Computed values

revTPSS run on RbKCdO2 (space group I4mm) finished: heat of formation = -1.03 eV atom⁻¹
OFR2 run on Au2In4Bi (space group I4mm) finished: DOS near EF (about ±0.2 eV) = 0.406 states/eV per atom
MACE-MPA-0 (machine-learned potential) run on KRb3Na2Ir2Br12 (space group Cm) finished: atomic volume = 36.6 A^3/atom
PBEsol run on Ca3Ni7SiGe (space group R-3m), R-3m order with 100% unlike pairs finished: DOS near EF (about ±0.4 eV) = 0.588 states/eV per atom, arithmetic mean of the Voigt and Reuss shear moduli = 55.02 GPa, isotropic Young's modulus in the Voigt–Reuss–Hill (VRH) scheme = 141.5 GPa, highest zone-center phonon frequency of the computed cell = 403.3 cm^-1, relative energy E_rel (reference: R3m ordering) = 0.065 meV per atom, VRH Poisson's ratio = 0.286